DFT results

- Ag3Cu3In2 (Pmm2): RPBE (remark: doubtful: it includes the strain energy of another functional's geometry) formation energy 0.14 eV per atom
- 4H-silicon carbide, uniaxial strain ∥ [0001]: +3%: GFN1-xTB (tight binding) reciprocal of the direction-averaged inverse hole effective mass 1.000 m_0, elastic strain energy 13.01 meV per atom, uniaxial stress σ (positive in tension) 12.19 GPa [experiment: unstrained SiC (4H, P63mc): hole mass = 1 m_e (density-of-states)]
- ordered W0.5Mo0.5N (P3m1, #156), biaxially strained by -0.8% in the (0001) plane: r2SCAN computed energy gap 0.00 eV
- SrSnHf2O6 (P4/mmm): PBEsol (remark: doubtful) me* 0.48 m_0